Crystal	Space group	Case	Theory	Result
tantalum vanadium carbide (Ta4V3C7)	R-3m, no. 166	phosphorus substituting for carbon (site 4 of 4), 14.3% P	HSE12s	N(E) within ~0.4 eV of EF 0.376 states/eV per atom
barium tin telluride (Ba2SnTe3)	C2/c, no. 15	(001) surface, 4.5 Å film	DFT-HSE06	electron affinity 2.78 eV
calcium gallium iodide (CaGaI3)	C2/m, no. 12	-	GLLB-SC	directionally averaged hole effective mass (harmonic mean) 1.023 m_0
RuSn5Pb3 intermetallic	P-62m, no. 189	-	MACE-MPA-0 (machine-learned potential)	bulk modulus B 55 GPa